With HSE06, we obtain for cubic SnPbBa₂O₆ (Fm3̄m) (on the lattice of Ba2TiSnO6) a calculated band gap of 1.62 eV.